Simulation summary

We ran a learned potential, harmonic, on a structure that the potential relaxed and DFT didn't on tetragonal BaLaSn (I4/mmm, No. 139) and found that its minimum optical mode frequency at Γ from a machine-learning force field (MLFF, imaginary modes negative) is 25 cm^-1, its maximum phonon frequency at Γ from a machine-learned interatomic potential (no NAC) is 115 cm^-1, its lowest cell-doubling zone-boundary phonon frequency (MLIP, imaginary modes shown as negative) is 24 cm^-1, its largest imaginary phonon frequency from a machine-learning potential (given as negative, 0 if none) is 0 cm^-1, its maximum phonon frequency (machine-learning potential) is 130 cm^-1 and its ⟨ω<sub>ph</sub>⟩ (ML potential) is 76 cm^-1.

We ran DFT (r2SCAN) on trigonal Ti<sub>3</sub>TcRh<sub>2</sub> (P-3m1, No. 164) and found that its bulk modulus B is 213 GPa.

We ran anisotropic Eliashberg theory in r²SCAN on hexagonal Ti<sub>2</sub>SiN (P6<sub>3</sub>/mmc, No. 194) and found that its superconducting transition temperature from anisotropic Eliashberg theory with the r2SCAN functional is 0.0 K.

We ran r²SCAN+rVV10 on rhombohedral Zr<sub>2</sub>GeTe (0001) (R3m, No. 160) and found that its surface formation energy is 1.35 J/m2.